Calculated properties

Within PET-OMat-S (machine-learned potential), Ge7 Si4 Sn3 (R3m) (R3m order with 29% unlike pairs) (remark: without LO-TO splitting) is found to have a highest optical phonon frequency at Γ of 374 cm⁻¹.
Zr3Co2Ga3 (P-62m) was studied in PET-OMat-S (machine-learned potential) (remark: without LO-TO splitting), where its highest optical phonon frequency at Γ equals 217 cm⁻¹.
Bi2 Cu2 O4 S1 Se1 Ti1 (Cmcm) was studied in MACE-MPA-0 (machine-learned potential) (remark: without LO-TO splitting), where its highest optical phonon frequency at Γ equals 610 cm⁻¹.
Ta2 Ti1 W5 (Pm) was studied in EAM (force field) (remark: without LO-TO splitting), where its highest optical phonon frequency at Γ equals 279 cm⁻¹.
C4H6O2S2 (P-1) was studied in PET-OMAD-S+D3(BJ) (machine-learned potential) (remark: without LO-TO splitting), where its highest optical phonon frequency at Γ equals 3067 cm⁻¹.
Within DFT (PBEsol), Mg2 N1 Y6 (Fm-3m) (remark: without LO-TO splitting) is found to have a highest optical phonon frequency at Γ of 343 cm⁻¹.
Al5 As1 In2 Sb6 (R3m) was studied in PET-MAD-S 1.6+D3(BJ) (machine-learned potential) (remark: without LO-TO splitting), where its highest optical phonon frequency at Γ equals 334 cm⁻¹.
Bi1 O6 Sr2 Ta1 (Fm-3m) was studied in DFT (PBEsol) (remark: without LO-TO splitting), where its highest optical phonon frequency at Γ equals 837 cm⁻¹.
Within PET-OMat-S (machine-learned potential), Pd1 Sn2 Sr1 (Cmcm) (remark: without LO-TO splitting) is found to have a highest optical phonon frequency at Γ of 187 cm⁻¹.
Al5 Co4 Pt1 (P4/m) was studied in EAM (force field) (remark: doubtful: it relaxed to a cell whose proportions differ from the given one's by over 8%; without LO-TO splitting), where its highest optical phonon frequency at Γ equals 324 cm⁻¹.
Within MACE-MPA-0 (machine-learned potential), Cs2SnCl4I2 (I4/mmm) (remark: without LO-TO splitting) is found to have a highest optical phonon frequency at Γ of 267 cm⁻¹.
Within DFT (PBEsol), In2 Mg2 O5 (P63/mmc) (remark: without LO-TO splitting) is found to have a highest optical phonon frequency at Γ of 671 cm⁻¹.